Simulation summary

When ordered Hf₀.₂₅Ti₀.₇₅C (Cmmm) is calculated with DFT (r2SCAN), the ωp,mid/ωp,max (principal values) is 0.98, the flat-surface absorptance averaged over the solar spectrum is 50 %, the luminous transmittance in daylight (200 nm film) is 0.00 %, the plasmonic figure of merit −ε′/ε″ at 555 nm is 0.00, the reflectance at 555 nm is 46 % and the polarization contrast in reflectance at 555 nm is 1 points.

We ran DFT (r2SCAN) on D022 TiAl3 (I4/mmm) and found that its ωp,mid/ωp,max (principal values) is 1, its flat-surface absorptance averaged over the solar spectrum is 47 %, its luminous transmittance in daylight (10 nm film) is 15 %, its plasmonic figure of merit −ε′/ε″ at 633 nm is 0.00, its reflectance at 633 nm is 50 % and its polarization contrast in reflectance at 633 nm is 10 points.